Calculated properties

Calculations on Ga₂AlInAs₂BiSb (Pm) with PBE+D3 yield a largest normal-mode wavenumber at the simulation cell's Brillouin-zone center of 312.5 cm⁻¹ and an enthalpy of mixing ΔH_mix from the Pm end members Ga₂AlInAs₂Sb₂ and Ga₂AlInAs₂Bi₂ of 4.495 meV per atom.

With vdW-DF-cx, we obtain for CsRbCl₂ (P4/mmm) a largest normal-mode wavenumber at the simulation cell's Brillouin-zone center of 151.8 cm⁻¹ and an enthalpy of mixing ΔH_mix from the Pm3̄m end members RbCl and CsCl of 10.17 meV per atom.

Calculations on MgZnO2 (P4/mmm) with rigid-ion Morse (force field) yield a largest normal-mode wavenumber at the simulation cell's Brillouin-zone center of 661.4 cm⁻¹ and an enthalpy of mixing ΔH_mix from the Fm3̄m end members ZnO and MgO of 3.407 meV per atom.

Calculations on AlSi2 (R-3m) with PET-OMat-S (machine-learned potential) yield a largest normal-mode wavenumber at the simulation cell's Brillouin-zone center of 379.8 cm⁻¹.

Calculations on Cs₂Ag₄Cl₄IBr (Pm) with PET-OMat-S (machine-learned potential) yield a largest normal-mode wavenumber at the simulation cell's Brillouin-zone center of 199.9 cm⁻¹.

Calculations on Li₂TaNbO₆ (R3) with DFT-LDA yield a largest normal-mode wavenumber at the simulation cell's Brillouin-zone center of 905.3 cm⁻¹ and an enthalpy of mixing ΔH_mix from the R3c end members LiNbO₃ and LiTaO₃ of 1.351 meV per atom.

With PET-OMAD-S (machine-learned potential), we obtain for AlB₃N₄ (P4̄3m) a largest normal-mode wavenumber at the simulation cell's Brillouin-zone center of 1035 cm⁻¹ and an enthalpy of mixing ΔH_mix from the F4̄3m end members BN and AlN of 299.6 meV per atom.

With DFT (PBEsol), we obtain for ZrGeO4 (F222) a largest normal-mode wavenumber at the simulation cell's Brillouin-zone center of 823.2 cm⁻¹.

With PBE+SOC, we obtain for K₄ICl₃ (Pm3̄m) a largest normal-mode wavenumber at the simulation cell's Brillouin-zone center of 169.4 cm⁻¹ and an enthalpy of mixing ΔH_mix from the Fm3̄m end members KI and KCl of 43.57 meV per atom.

With MACE-MPA-0 (machine-learned potential), we obtain for LaYAl₂O₆ (R32) a largest normal-mode wavenumber at the simulation cell's Brillouin-zone center of 730.5 cm⁻¹.

Calculations on Al₄Sb₃P (P4̄3m) with PET-OMat-S+D3(BJ) (machine-learned potential) yield a largest normal-mode wavenumber at the simulation cell's Brillouin-zone center of 370.6 cm⁻¹.

Calculations on Al3BNP3 (Amm2) with DFT (PBEsol) yield a largest normal-mode wavenumber at the simulation cell's Brillouin-zone center of 723.5 cm⁻¹.